formula & space group & case & lab value & theory & theoretical minimum direct band gap [eV] \\
\hline
ZnCu₂SiS₄ & Pmn2₁ & geometry optimized with r2SCAN & smallest direct gap = 3.32 eV (wurtz-stannite, 300 K) & an optimally tuned hybrid with spin-orbit coupling & 2.95 \\